Simulation summary

formula	symmetry	theory	ΔH_mix relative to Li₃LaAg₄ (R3̄m) and Li₃LaAu₄ (R3̄m) [meV/atom]
Li3LaAg2Au2	C2/m	PET-MAD-S 1.6 (machine-learned potential)	-43.47